Al4Se3SCl4 (P1, no. 1) | revTPSS (remark: doubtful: it includes the strain energy of another functional's geometry) | formation energy referenced to the C2/m phases of AlSCl and AlSeCl 1.141 meV/atom